r²SCAN+SOC run on Ba3SrZn8Al2Sn6 (space group Fmm2) (remark: doubtful: it includes the strain energy of another functional's geometry) finished: energy of mixing from Ba2Zn4AlSn3 and Sr2Zn4AlSn3 in the P-4m2 structure = 2.478 meV/atom
r²SCAN+SOC run on BaSr3Zn8Al2Sn6 (space group Fmm2) (remark: doubtful: it includes the strain energy of another functional's geometry) finished: energy of mixing from Ba2Zn4AlSn3 and Sr2Zn4AlSn3 in the P-4m2 structure = 2.561 meV/atom